Task: estimate the LAK on r2SCAN geometries result for an O atom (of a hydroxyl; neighbours Zn at 1.99 Å (which has 4 O), Zn at 1.99 Å (3 O), Zn at 2.25 Å (4 O); H at 0.993 Å; 0.99 Å from the defect) at an O vacancy holding two H (charge +2; as one H on metal and a hydroxyl; the missing O was bonded to 4 Zn; nearest metals Zn at 1.9 Å, Zn at 1.9 Å, Zn at 2.1 Å, Zn at 3.2 Å and Zn at 3.4 Å) in amorphous indium zinc oxide with an atomic In:Zn ratio of 1:3 (remark: such values missed their lab check; a learned potential made the glass; the sign means little, as η is near 1).
Answer: ¹⁷O quadrupolar coupling constant C_Q -4.76 MHz and ηQ 0.81